Simulation summary

the gas-phase reaction IrCp(CO)(OH2) → IrCp(OH2) + CO was studied in ωB97M-V//PBE0-D3(BJ) (remark: not checked against measurements), where its bond dissociation enthalpy at 298 K equals 258.6 kJ mol⁻¹, its G(products) − G(reactants) at 298 K and 1 bar equals 206 kJ mol⁻¹, its G(products) − G(reactants) at 500 K and 1 bar equals 171 kJ mol⁻¹ and its G(products) − G(reactants) at 700 K and 1 bar equals 135 kJ mol⁻¹. Ga-substituted wurtzite Al₀.₆₇Sc₀.₃₃N (16.7% cation-site substitution) ((0001) growth plane, +1% biaxial strain, disorder represented by a single quasi-random Al₂₄Sc₁₆Ga₈N₄₈ supercell) was studied in r²SCAN+rVV10, where its mean Z* of N normal to the c axis equals -2.77 e and its mean Z*33 of N (3 ∥ c) equals -2.96 e. Within r²SCAN with semicore states, a Ga atom (bonded to 4 O at 1.82 to 1.95 Å) in InGaZnO₄ (amorphous, low density, 5.24 g/cm³) (sample 1, generated by quenching, no defect introduced) (remark: such values missed their lab check; a learned potential made the glass) is found to have a NQCC C_Q for Ga-71 of 25.0 MHz. CsCl-type CaPd (Pm3̄m) (structure optimized with r2SCAN) was studied in r²SCAN+SOC, where its Fermi velocity averaged over the Fermi surface equals 8.02 ×10⁵ m/s. Within LDA on r²SCAN+rVV10 geometries, a freestanding HfO₂ membrane with (111) faces and 5 cation layers, derived from the centrosymmetric Pbcn polymorph (hkl for a 4.9 × 5.7 × 5.2 Å cell, ε_biax = -3%, bare) (remark: not checked against measurements; the film left that phase as it relaxed, and what it became depends on the search) is found to have a slab excess energy over the equally strained bulk, divided by the combined area of both faces of 1.135 J m⁻², an excess energy over the strain-free bulk monoclinic polymorph (P21/c) of 534.0 meV per cation and a magnitude of the vacuum-level step across the film of 0.00 eV. B2 ScAg (Pm3̄m) was studied in PBEsol + Boltzmann transport with electron-phonon scattering (remark: the same calculation in r2SCAN missed its lab check on Hall coefficients for a constant mean free path), where its ordinary low-field Hall coefficient RH at 295 K (negative for electrons) equals 0.475 ×10⁻¹⁰ m³/C and its lattice-scattering-limited Hall mobility at 295 K equals 2.2 cm²/(V s). S substituting for Sc at the Σ5 (310)[001] symmetric tilt grain boundary in L12 Al3Sc (1.89 solute atoms per nm²) was studied in r²SCAN + Landauer transport (remark: this method missed its lab check on pure metals' clean boundaries; may not be converged), where its additional specific resistance due to the solute equals 0.37 fΩ m², its Sharvin-corrected specific resistance equals 2.16 fΩ m², its average electron reflection coefficient equals 55.5 % and its area-normalised Landauer conductance, G/A equals 0.2572 ×10¹⁵ S/m². Within PBEsol on rescaled r²SCAN geometries, the O_i–O_i defect pair in cobalt metal (Fm3̄m) (two O atoms 2.46 Å apart in a 108-site supercell, each surrounded by 6 Co atoms, 2 host neighbors in common, magnetic moments aligned parallel) (remark: not checked against measurements) is found to have a pair binding energy (positive when binding is favorable) of 0.161 eV.